DFT results

- Ni3Si [Pm-3m]: LDA mean Fermi velocity 1.638 10⁵ m/s
- TiN [P63/mmc, No. 194], same cell size and shape as HfN: PBEsol (remark: doubtful) mean Fermi velocity 2.913 10⁵ m/s
- Ti2Ag [I4/mmm], on the lattice of Zr2Ag: optB88-vdW mean Fermi velocity 2.859 10⁵ m/s
- PdSe [P63/mmc, No. 194], +2% uniaxial strain parallel to [0001]: PBEsol mean Fermi velocity 4.547 10⁵ m/s, energy relative to the unstrained cell 2.142 meV/atom, uniaxial stress, positive in tension 1.964 GPa
- B2 ZnAu [Pm-3m, No. 221]: revPBE (remark: doubtful) mean Fermi velocity 15.18 10⁵ m/s
- Pt3Mn [Pm-3m, No. 221], same cell size and shape as MnNi3: PBE (remark: doubtful) mean Fermi velocity 4.342 10⁵ m/s
- BaSi [Cmcm, No. 63]: PBE (remark: doubtful) mean Fermi velocity 3.090 10⁵ m/s
- L10 AgAu [P4/mmm, No. 123]: PBE (remark: doubtful) mean Fermi velocity 11.77 10⁵ m/s
- B2 FeCo: RPBE (remark: doubtful) mean Fermi velocity 4.509 10⁵ m/s
- CuZnNi2 [Fm-3m, No. 225]: PBE mean Fermi velocity 5.974 10⁵ m/s
- PdTe2 [P-3m1]: BLYP (remark: doubtful) mean Fermi velocity 5.349 10⁵ m/s
- MnTe [F-43m, No. 216], 3 GPa: PBE mean Fermi velocity 2.169 10⁵ m/s, spin polarisation near the Fermi level -44.09 %, largest spin moment on one atom 4.285 μB [observed: MnTe (NiAs type, P63/mmc) at ambient pressure: ordered moment 5 μB (for Mn)]
- NbVN2 [P-6m2, No. 187]: PBEsol mean Fermi velocity 2.477 10⁵ m/s
- Ni2NH [P-4m2, No. 115], 16 GPa: r2SCAN mean Fermi velocity 1.847 10⁵ m/s
- AlInSb2 [Cm, No. 8], same cell size and shape as InGaSb2: PBE (remark: doubtful) mean Fermi velocity 8.275 10⁵ m/s
- Bi2PbMg [P4/mmm, No. 123], +2.4% (001) biaxial strain: PBEsol (remark: doubtful) mean Fermi velocity 8.689 10⁵ m/s, energy relative to the unstrained cell 6.098 meV/atom
- fluorite HfH2 [Fm-3m]: r2SCAN mean Fermi velocity 2.939 10⁵ m/s
- AlB2-type HoB2, +2% biaxial strain in (0001), no Poisson relaxation: PBE+U mean Fermi velocity 6.064 10⁵ m/s, largest spin moment on one atom 3.980 μB, energy relative to the unstrained cell 11.77 meV/atom, mean in-plane stress, positive in tension 7.890 GPa
- SnAuMgLi [F-43m, No. 216]: WC (remark: doubtful) mean Fermi velocity 7.939 10⁵ m/s
- AlCuCo2 [P4/mmm, No. 123]: revPBE (remark: doubtful) mean Fermi velocity 1.931 10⁵ m/s
- BiI [Pm-3m]: r2SCAN+D3(BJ) mean Fermi velocity 8.360 10⁵ m/s
- CdTm [Pm-3m, No. 221], same cell size and shape as TmZn: PBEsol mean Fermi velocity 0.879 10⁵ m/s, spin polarisation near the Fermi level -85.76 %, largest spin moment on one atom 1.308 μB
- MoHfSi [F-43m, No. 216], same cell size and shape as HfCoSi: PBE mean Fermi velocity 2.773 10⁵ m/s, Drude plasma energy (mean over directions) 1.772 eV, resistivity times mean free path, ρλ (mean over directions) 47.35 10⁻¹⁶ Ω m²
- hcp Mg [P63/mmc], at 1.5 GPa: PBE (remark: doubtful) mean Fermi velocity 9.176 10⁵ m/s
- Au3La [Fm-3m]: PBEsol+SOC mean Fermi velocity 6.879 10⁵ m/s
- GaCd2Tb [Fm-3m, No. 225]: PBEsol mean Fermi velocity 1.369 10⁵ m/s, spin polarisation near the Fermi level -77.88 %, largest spin moment on one atom 5.622 μB
- CdGeP2 [R3m, No. 160], +1.5% (0001) biaxial strain: PBEsol (remark: doubtful) mean Fermi velocity 3.527 10⁵ m/s
- L12 Pd3Ti [Pm-3m, No. 221]: WC mean Fermi velocity 2.524 10⁵ m/s
- TiZrN2 [P-6m2, No. 187], +1.5% (0001) biaxial strain: PBEsol (remark: doubtful) mean Fermi velocity 4.196 10⁵ m/s
- EuGeN2 [P3m1, No. 156], -2% (0001) biaxial strain: PBEsol mean Fermi velocity 0.991 10⁵ m/s, largest spin moment on one atom 6.409 μB, energy relative to the unstrained cell 3.501 meV/atom, mean in-plane stress, positive in tension -1.900 GPa
- Ru3Co [Pmm2], on the lattice of Ru3Ir: PBEsol (remark: doubtful) mean Fermi velocity 3.492 10⁵ m/s
- MnCdO2 [R-3m, No. 166], -1.2% (0001) biaxial strain: PBEsol mean Fermi velocity 2.363 10⁵ m/s, largest spin moment on one atom 4.326 μB